First-principles data

compound; symmetry; system; functional; remark; result
isolated neutral Ne–Zr diatomic system; -; lowest potential curve found, separated-atom asymptote set to zero; scalar-relativistic CCSD(T); "not checked against measurements; less sure, as one determinant describes the pair poorly"; "interaction energy at a separation of 0.9 Å 102.0 eV; interaction energy at a separation of 1 Å 66.86 eV"
HfZrO4; Pc; interstitial H next to interstitial O, polar orthorhombic phase, Hf and Zr in alternate (001) planes, charge -3, C1 symmetry, local vibrational mode: the 3rd highest of 4; r2SCAN; -; harmonic ¹⁶O → ¹⁸O isotope shift for the defect O atom -1.6 1/cm
TiN; Fm-3m, no. 225; (110)[1-10] shear at a constant hydrostatic pressure of 4 GPa, other stress components relaxed, stress and strain relative to the hydrostatic state; r2SCAN; past the first instability in r2SCAN; "ΔH_strain at 14% shear strain 135.0 meV per atom; ΔH_strain at 17.5% shear strain 198.9 meV per atom; ΔH_strain at 21% shear strain 265.6 meV per atom; ΔH_strain at 24.5% shear strain 332.1 meV per atom; ΔH_strain at 28% shear strain 396.6 meV per atom"
HF2⁻-mediated In–O bond scission in the In2O3 model cluster In(OH)F(H2O)-OIn(OH)2(H2O) in water; -; 3 added explicit waters, c(etchant) = 1 mol/L, via initial addition of the new group to the metal; r2SCAN-D4/SMD//B3LYP-D4; "this method missed its lab check; includes the metal's uptake of water; the metal may hold too few waters; forms with a further bridge, which can be much lower, were left out"; "Gibbs free energy of association of the separated reactants into the reactant complex at 25 °C -86.4 kJ/mol; ΔG(TS1) vs. separated reactants (In-F forms, In-O breaks, 25 °C) -51.4 kJ/mol; Gibbs free energy of the intermediate (bond intact, new non-water ligand on the metal) relative to the separated reactants at 25 °C -100.9 kJ/mol; product-complex free energy at 25 °C, referenced to the free reactants -63.1 kJ/mol"